compound & space group & case & functional & remark & result \\
\hline
Ba$_{2}$Ni$_{2}$In & C2/m & - & r2SCAN+rVV10 & - & magnitude of the Ni quadrupole coupling constant 17.5 MHz; highest nuclear quadrupole resonance frequency of nickel 8.76 MHz; electric field gradient (EFG) V$_{zz}$ at indium nuclei 21.0 ×10²¹ V/m²; η$_{Q}$(In) 0.00; magnitude of the In quadrupole coupling constant 392 MHz; highest nuclear quadrupole resonance frequency of indium 65.3 MHz \\
amorphous As11Sb10Se79 & - & - & r²SCAN & - & zero-frequency dielectric constant 10.242 \\
HfP$_{2}$Se$_{6}$ & R3 & - & r2SCAN+rVV10 & - & one-dimensional rms displacement of Hf atoms at 298 K 0.106 Å; one-dimensional rms displacement of P atoms at 298 K 0.102 Å; one-dimensional rms displacement of Se atoms at 298 K 0.120 Å \\
L-Mg$_{2}$NF & - & vanadium on the Mg site & DD-RSH-CAM & - & (3+/2+) level relative to the valence band maximum 0.21 eV \\
TeSeO$_{4}$ & Cc & neutral Se vacancy, Se-rich & r²SCAN & - & unrelaxed E$_{form}$ 8.13 eV; total magnetic moment change ΔM 2 μ_B \\
niobium arsenide (001)/ErAuSn(100) Schottky contact & - & - & r2SCAN+rVV10 with HSE06 band edges & this method failed a lab check: a barrier's change between two metals on one substrate; 4f levels left out & electron barrier height 0.21 eV; hole barrier height -0.19 eV \\
MgPdAu$_{2}$ & P4/mmm & - & r²SCAN & - & electric field gradient (EFG) V$_{zz}$ at gold nuclei -13.0 ×10²¹ V/m²; η$_{Q}$(Au) 0.67; magnitude of the Au quadrupole coupling constant 172 MHz; highest nuclear quadrupole resonance frequency of gold 92.0 MHz \\
Ca3Rh2Ge3O12 & Ia-3d & at 600 K & r²SCAN & - & size of cubic forces relative to harmonic forces in per cent for classical thermal motion 22; four-phonon share of heat-carrying phonon scattering in per cent 6; percentage contribution of tunneling to thermal conductivity 26 \\
HfRh$_{3}$B & Pm$\bar{3}$m & negative charge carriers (e⁻) & HSE06+SOC & - & (S²σ/τ)_max at T = 900 K subject to abs(S) ≥ 100 μV/K 19 ×10¹⁰ W/(m K² s) \\
Ca4Au2Ge & R-3m & 197Au Mössbauer spectrum & r²SCAN & - & gold quadrupole splitting Δ -0.29 mm/s; electric field gradient (EFG) V$_{zz}$ at gold nuclei -2.69 ×10²¹ V/m²; η$_{Q}$(Au) 0.00 \\
Y$_{2}$AgAu$_{2}$ & P4/mbm & 197Au Mössbauer effect & r²SCAN & - & gold quadrupole splitting Δ 1.86 mm/s; electric field gradient (EFG) V$_{zz}$ at gold nuclei 17.4 ×10²¹ V/m²; η$_{Q}$(Au) 0.24 \\
orthorhombic perovskite PbZrO$_{3}$ & Pbam & antisite Pb on the Zr sublattice, growth conditions most conducive to defect formation & r2SCAN with HSE06 band edges & - & defect formation enthalpy with the Fermi energy at midgap 0.65 eV \\
Mn$_{2}$Ga$_{2}$Si & P$\bar{3}$m1 & - & r2SCAN+SOC & - & orbital magnetic moment of manganese with spins along c 0.026 μ_B; orbital magnetic moment of gallium with spins along c -0.001 μ_B; orbital magnetic moment of silicon with spins along c -0.003 μ_B; orbital moment μ$_{L}$ of Mn for spins parallel to the a axis 0.018 μ_B; orbital moment μ$_{L}$ of Ga for spins parallel to the a axis -0.003 μ_B; orbital moment μ$_{L}$ of Si for spins parallel to the a axis 0.000 μ_B \\
ZrAuSn$_{2}$ & P4/nmm & - & r²SCAN & - & magnitude of the Au quadrupole coupling constant 30.0 MHz; highest nuclear quadrupole resonance frequency of gold 15.0 MHz \\
monoclinic Bi$_{4}$Ti$_{3}$O$_{12}$ & - & vanadium on the Ti site, Wyckoff position 2a at (0.58, 0.25, 0.36), chemical potentials most favourable to the defect & r2SCAN with HSE06 band edges & - & defect formation enthalpy with the Fermi energy at midgap -0.05 eV \\
GaSi$_{3}$C$_{3}$N & Pm & - & r²SCAN & signs depend on the cell's orientation & linear electrooptic coefficient r62 (electronic only) 0.53 pm/V; linear electrooptic coefficient r53 (electronic only) 0.51 pm/V; linear electrooptic coefficient r21 (electronic only) 0.56 pm/V; linear electrooptic coefficient r11 (electronic only) -0.56 pm/V; linear electrooptic coefficient r33 (electronic only) -0.15 pm/V; linear electrooptic coefficient r31 (electronic only) 0.54 pm/V \\
CuAsO$_{4}$ & I4$_{1}$md & - & r2SCAN shifted to the HSE06 gap & - & optical absorption coefficient for vertical transitions at a wavelength of 589 nm 14 per μm \\
WNiRhPt$_{3}$ & Cmcm & - & r²SCAN & - & η$_{Q}$(W) 0.67 \\
MgVSn$_{4}$ & I4/mcm & - & r2SCAN+SOC & - & magnetocrystalline anisotropy (MCA) 1.7 meV per magnetic atom \\
interface of Ga$_{0.9375}$Al$_{0.0625}$N with Al$_{0.75}$In$_{0.25}$N, pseudomorphic on GaN(10$\bar{1}$0) & - & - & HSE06+SOC & - & CBO (Al0.75In0.25N relative to Ga0.9375Al0.0625N) -0.067 eV; calculated E$_{g}$(Al0.75In0.25N) 3.526 eV \\
CeHg$_{2}$F$_{8}$ & I$\bar{4}$2m & - & r²SCAN & - & electric field gradient (EFG) V$_{zz}$ at mercury nuclei 14.1 ×10²¹ V/m²; η$_{Q}$(Hg) 0.07; magnitude of the Hg quadrupole coupling constant 132 MHz; highest nuclear quadrupole resonance frequency of mercury 65.8 MHz \\
LaCo$_{2}$Zn & R$\bar{3}$m & - & r2SCAN+SOC & - & orbital magnetic moment of zinc with spins along c -0.002 μ_B; orbital moment μ$_{L}$ of Zn for spins parallel to the a axis -0.001 μ_B \\
wurtzite GaSb & P63mc & - & r2SCAN+rVV10 & - & u$_{rms}$ of Ga along c at 298 K 0.107 Å; r.m.s. amplitude of thermal vibration of Ga transverse to the c-axis at T = 298 K 0.113 Å; u$_{rms}$ of Sb along c at 298 K 0.098 Å; r.m.s. amplitude of thermal vibration of Sb transverse to the c-axis at T = 298 K 0.107 Å \\
Ba$_{2}$IrSbN & P4/mmm & - & r2SCAN+rVV10 & - & electric field gradient (EFG) V$_{zz}$ at iridium nuclei -65.0 ×10²¹ V/m²; η$_{Q}$(Ir) 0.00 \\
titanium monosilicide (110) covered by zirconium(0001) & - & - & r2SCAN+rVV10 & this method failed its lab check & equilibrium contact angle 44 deg \\
GaAlS$_{3}$ & Cmc2$_{1}$ & - & r2SCAN+rVV10 & - & rms displacement of S along the a axis at 298 K 0.084 Å; b-axis RMS displacement of S at 298 K 0.098 Å; u$_{rms}$ of S along c at 298 K 0.085 Å \\
Mn$_{4}$CuGaC$_{2}$ & P$\bar{6}$m2 & - & r2SCAN+SOC & - & MAE density 0.24 MJ/m³; magnetocrystalline anisotropy (MCA) 0.034 meV per magnetic atom \\
Li$_{8}$PbO$_{6}$ & R$\bar{3}$ & Pb interstitial & r2SCAN with HSE06 band edges & - & (4+/2+) level relative to the valence band maximum 1.74 eV; (4+/2+) level's depth below the conduction band minimum 2.35 eV \\
Pt$_{2}$Cu$_{2}$Zn$_{7}$ & Imm2 & - & r²SCAN & - & electric field gradient (EFG) V$_{zz}$ at platinum nuclei -12.6 ×10²¹ V/m²; η$_{Q}$(Pt) 0.80 \\
BaBi(CO$_{3}$)$_{2}$ & C2/c & - & r²SCAN & - & electric field gradient (EFG) V$_{zz}$ at carbon nuclei 3.15 ×10²¹ V/m² \\
C16H10AuN6NaS6 & P21/c & - & r2SCAN+rVV10 & - & electric field gradient (EFG) V$_{zz}$ at gold nuclei 20.6 ×10²¹ V/m²; η$_{Q}$(Au) 0.64 \\
Bi$_{2}$Te$_{2}$S/In2Se3-tet van der Waals heterostructure & - & - & r2SCAN+rVV10 with HSE06 band edges & this method failed a lab check: barrier for holes & VBO (In$_{2}$Se$_{3}$-tet relative to Bi$_{2}$Te$_{2}$S) 0.136 eV \\